GdScO3 (P63/mmc); r2SCAN and HSE06; frequency of the strongest IR mode: 295 1/cm; integrated molar absorption coefficient of the strongest IR band: 2100 km/mol; total integrated IR intensity: 4862 km/mol; wavenumber of the highest-lying longitudinal polar phonon: 706 1/cm
Ca2ZrWO6 (P21/c); r2SCAN+U and HSE06; frequency of the strongest IR mode: 523 1/cm; integrated molar absorption coefficient of the strongest IR band: 1448 km/mol; total integrated IR intensity: 11896 km/mol; wavenumber of the highest-lying longitudinal polar phonon: 721 1/cm
Mg2SeS (P3m1, no. 156); r2SCAN meta-GGA; frequency of the strongest IR mode: 315 1/cm; integrated molar absorption coefficient of the strongest IR band: 622 km/mol; total integrated IR intensity: 1357 km/mol; wavenumber of the highest-lying longitudinal polar phonon: 396 1/cm
KSb (P21/c, no. 14); r2SCAN+rVV10 and r2SCAN; frequency of the strongest IR mode: 120 1/cm; integrated molar absorption coefficient of the strongest IR band: 26.7 km/mol; total integrated IR intensity: 127 km/mol; wavenumber of the highest-lying longitudinal polar phonon: 162 1/cm